Relaxed structures from a DFT study of the reaction TaF* → Ta* + F* on Al-terminated Al3Ta(110) precovered with 8.6 F per nm²

They can include metastable forms and reference structures, such as a clean host or a free molecule. Learned potentials proposed many of the starting structures, and made any amorphous part.

A slab (Al66F12Ta18), relaxed in rev-vdW-DF2 with the first 48 atoms held:
96
Lattice="10.8783 0 0 -2.7196 12.8247 0 0 0 25" pbc="T T F"
Al 1.36 2.138 6
Al 4.079 2.138 6
Al 6.799 2.138 6
Al 9.518 2.138 6
Al -1.36 6.412 6
Al 1.36 6.412 6
Al 4.079 6.412 6
Al 6.799 6.412 6
Al -1.36 10.687 6
Al 1.36 10.687 6
Al 4.079 10.687 6
Al 6.799 10.687 6
Al 0 0 7.36
Ta 2.72 0 7.36
Al 5.439 0 7.36
Ta 8.159 0 7.36
Ta 0 4.275 7.36
Al 2.72 4.275 7.36
Ta 5.439 4.275 7.36
Al 8.159 4.275 7.36
Al 0 8.55 7.36
Ta 2.72 8.55 7.36
Al 5.439 8.55 7.36
Ta 8.159 8.55 7.36
Al 1.36 2.138 8.72
Al 4.079 2.138 8.72
Al 6.799 2.138 8.72
Al 9.518 2.138 8.72
Al -1.36 6.412 8.72
Al 1.36 6.412 8.72
Al 4.079 6.412 8.72
Al 6.799 6.412 8.72
Al -1.36 10.687 8.72
Al 1.36 10.687 8.72
Al 4.079 10.687 8.72
Al 6.799 10.687 8.72
Ta 0 0 10.079
Al 2.72 0 10.079
Ta 5.439 0 10.079
Al 8.159 0 10.079
Al 0 4.275 10.079
Ta 2.72 4.275 10.079
Al 5.439 4.275 10.079
Ta 8.159 4.275 10.079
Ta 0 8.55 10.079
Al 2.72 8.55 10.079
Ta 5.439 8.55 10.079
Al 8.159 8.55 10.079
Al 1.374 2.115 11.401
Al 6.776 2.129 11.405
Al 9.511 2.117 11.44
Al -1.353 10.694 11.428
Al 1.329 10.662 11.423
Al 4.066 10.671 11.403
Al 6.82 10.698 11.41
Al 4.072 2.12 11.494
Al 1.359 6.405 11.488
Al 4.06 6.416 11.511
Al 6.81 6.437 11.494
Al 9.516 6.414 11.527
Ta -0.065 4.221 12.714
Al 2.65 4.232 12.749
Ta 8.224 8.614 12.723
Ta -0.001 12.79 12.747
Ta 8.167 0.021 12.816
Al 8.098 4.224 12.827
Ta 5.383 4.268 12.787
Ta 2.698 8.557 12.799
Al 2.763 12.715 12.847
Al 0.021 8.403 12.983
Al 5.494 8.58 12.981
Al -2.682 12.82 13.1
Al 1.275 2.248 14.04
Al 6.801 2.112 14.087
Al -1.313 10.637 14.122
Al 1.412 10.609 14.115
Al 4.133 10.699 14.064
Al 6.83 10.684 14.052
Al 9.512 2.094 14.181
Al 0.967 6.054 14.343
F 8.082 7.217 14.458
F 5.711 7.538 14.539
F 3.795 0.815 14.59
Al 4.206 2.576 14.602
F 3.334 7.491 14.61
Al 4.055 5.819 14.69
Al 6.749 5.983 14.667
Al 9.618 4.716 15.127
F 2.522 2.672 15.403
F 0.077 10.472 15.436
F 2.39 5.542 15.47
F 5.692 2.103 15.632
F 8.009 5.23 15.837
F 9.511 3.101 15.928
F -0.189 5.951 15.906
F 5.288 5.769 16.026
